Computed values

Compound & Case & Method & Remark & Layer-averaged cation Bader charge (cation layer 1 from the surface, mean of top and bottom) [e] & Layer-averaged cation Bader charge (cation layer 2 from the surface, mean of top and bottom) [e] & Layer-averaged cation Bader charge (cation layer 3 from the surface, mean of top and bottom) [e] & Layer-averaged cation Bader charge (cation layer 4 from the surface, mean of top and bottom) [e] \\
\hline
free-standing Hf0.5Zr0.5O2 slab (parent phase: monoclinic P21/c, orientation: (-101), cation layers: 8) & clean slab, Hf planes alternating with Zr planes, in-plane lattice optimized, areas referred to the as-cut slab & r²SCAN+rVV10 & not checked against measurements & 2.58 & 2.65 & 2.66 & 2.66 \\
a free-standing (110) film of 8 cation layers cut from polar orthorhombic (Pca21) HfO2 & polar axis c, at +3% biaxial strain, bare & r²SCAN+rVV10 & not checked against measurements & 2.58 & 2.66 & 2.66 & 2.67 \\